DFT results

CaCr(PO4)2 (C2/m) by r2SCAN, with a whole hole → σ_abs at the first O K-edge XAS peak (FCH) 1.321 Mb, O K-edge first-peak energy with a full core hole 537.78 eV, O K-edge E_0 (first inflection, FCH) 531.5 eV, position of the oxygen K-edge absorption maximum in the full core-hole (FCH) approximation 537.8 eV
YSc(BO3)2 (R-3) by r2SCAN → bulk modulus B 161 GPa
D022 HfGa3 by r2SCAN → density ρ 9.59 g cm⁻³, decomposition energy (negative if stable) -37 meV atom⁻¹, cohesive energy of the solid 4.13 eV atom⁻¹, DOS at the Fermi level 0.24 per eV per atom
Ba6CeO8 (Fm-3m) by HSE06 → V/N 21.5 Å^3/atom
Cd4In2O7 (P63/mmc) by r2SCAN → bulk modulus B 127 GPa
thallium gallium selenide (100) surface (I4/mcm) by r2SCAN+rVV10 → surface energy 0.34 J/m2
Cs2CdSnTe4 (I-42m) by Slack's formula on r2SCAN's elastic constants → lattice thermal conductivity estimated with the Slack equation at room temperature 0.9 W m⁻¹ K⁻¹
HgZnS2 (R3m) by r2SCAN → density ρ 6.06 g cm⁻³, decomposition energy (negative if stable) 53 meV atom⁻¹, cohesive energy of the solid 2.52 eV atom⁻¹
AgPS (Pnma), gap: HSE06, wavelength: 589, thickness: 500 by r2SCAN → theoretical Kane energy E_P of the lowest direct interband transition 0.00 eV
Sc3Sb2Se (P-3m1) by r2SCAN+rVV10, for the best-conducting or the mean polarisation (remark: above a zero of ε1 at 1.01 eV that is too damped to count) → lowest plasmon energy ħω_p (highest-conductivity or averaged polarization) 16.32 eV
K2LiGaAs2 (Cmce) by r2SCAN → bulk modulus B 28 GPa
Cs2NiCl5 (P4/mmm) by r2SCANh → maximum local moment m_max 0.98 Bohr magnetons, saturation magnetic polarisation J_s 0.00 T, FM stabilisation energy against the most favourable competing order -98 meV per magnetic atom
TiV5C4 (C2/m) by r2SCAN (remark: the magnetic order is undecided) → maximum local moment m_max 0.10 Bohr magnetons, saturation magnetic polarisation J_s 0.04 T, absolute value of the spin polarization at E_F 8 %, FM stabilisation energy against the most favourable competing order 1 meV per magnetic atom
SrTb2Se4 (Pnma) by HSE06 (remark: 4f levels left out) → theoretical minimum vertical gap between the valence and conduction bands 2.18 eV
BaCuSiTe3 (Pc) by HSE06 → net spin moment 0.00 Bohr magnetons per atom
AgHgSF (Pmma) by an optimally tuned hybrid (PBE-based, with a spin-orbit correction) → theoretical E_g^dir − E_g (optimally tuned hybrid) 0.00 eV